First-principles data

Calculations on the reaction HfCp(NMe2)3 → C11H22HfN3* + H* (by C-H scission; HfCp(NMe2)3 = (cyclopentadienyl)tris(dimethylamido)hafnium) at a full inhibitor layer of CF3COOH (bound by CF3COOH → C2O2F3* + ½ H2; 6.1 per nm²) on clean (111) facet of Cu (surface cell area 1.48 nm², p = 10 Pa) with transition-state theory on optB88-vdW//r2SCAN+rVV10 (remark: not checked against measurements; a higher saddle may lie on the way; a surface atom is drawn up, over an unknown barrier; an unconfirmed saddle; the adsorbed precursor is ionized, so this holds only at about one per cell; the inhibitors move aside, over an unknown barrier; with estimated vibrations) yield an Arrhenius activation energy of the surface reaction starting from the adsorbed state at 250 °C of 2.42 eV and a base-10 logarithm of the unimolecular rate constant from the adsorbed state in s⁻¹ at 250 °C of -10.6.

Calculations on the reaction O-H* + HfCp2Me2 → O-Hf(C5H5)2Me* + CH4 (HfCp2Me2 = bis(cyclopentadienyl)dimethylhafnium) at a full inhibitor layer of bis(dimethylamino)dimethylsilane (bound by SiMe2(NMe2)2 + H* → SiC4H12N* + C2H7N; 2.1 per nm²) on amorphous SiO₂ with 4.1 OH/nm² (surface cell area 1.45 nm², p = 10 Pa) with transition-state theory on ωB97M-V//r2SCAN+rVV10 (remark: not checked against measurements; one patch of a glass that a learned potential made; the slab has a lower form; with estimated vibrations) yield an Arrhenius activation energy of the surface reaction starting from the adsorbed state at 250 °C of 1.44 eV, a base-10 logarithm of the unimolecular rate constant from the adsorbed state in s⁻¹ at 250 °C of -2.4, a log10 of the rate constant of the reverse reaction in s⁻¹ at 250 °C of -7.9 and a log10 of the reaction probability per surface collision at 250 °C of -12.0.

Calculations on the reaction N-H* + Ru(acac)3 → N-Ru(acac)2* + Hacac (Ru(acac)3 = tris(acetylacetonato)ruthenium) on AlN(0001) with three NH₂ and one NH₃ per four surface Al atoms (surface cell area 1.00 nm², p = 10 Pa) with transition-state theory on HSE06-D3(BJ)//r2SCAN+rVV10 (remark: r2SCAN+rVV10 missed its lab check on sticking probabilities; a higher saddle may lie on the way; crowded by its periodic images; the polar slab has an unscreened field) yield an Arrhenius activation energy of the surface reaction starting from the adsorbed state at 250 °C of 1.39 eV, a base-10 logarithm of the unimolecular rate constant from the adsorbed state in s⁻¹ at 250 °C of -1.4, a log10 of the rate constant of the reverse reaction in s⁻¹ at 250 °C of 11.0 and a log10 of the reaction probability per surface collision at 250 °C of -13.8.

Calculations on the reaction MoOF5* + H2 → MoHOF4* + HF on a-HfO₂ slab with 6.7 OH per nm² following the reaction MoF₆ → MoF₅(ads) + F(ads) (one O migrates from the surface onto Mo during relaxation of the product) (surface cell area 1.19 nm², p = 10 Pa) with transition-state theory on r2SCAN+rVV10 (remark: not checked against measurements; a higher saddle may lie on the way; an unconfirmed saddle; one patch of a glass that a learned potential made; the precursor's own reaction is doubtful; with estimated vibrations) yield an Arrhenius activation energy of the surface reaction starting from the adsorbed state at 250 °C of 1.45 eV, a log₁₀ of the Arrhenius prefactor for the surface reaction starting from the adsorbed state, in s⁻¹, at 250 °C of 11.9, a base-10 logarithm of the unimolecular rate constant from the adsorbed state in s⁻¹ at 250 °C of -2.0, a log10 of the rate constant of the reverse reaction in s⁻¹ at 250 °C of 9.3 and a log10 of the reaction probability per surface collision at 250 °C of -15.4.